First-principles data

the reaction HCOOH* → HCOO* + H* on Mo(110) precovered with 6.2 O per nm², 1.12 nm² cell by RPBE//rev-vdW-DF2 (remark: the barrier may be too high, as the path starts above the reactants' lowest state; any barrier to entering the layer is left out) → apparent activation barrier, referenced to the gas-phase reactant 0.12 eV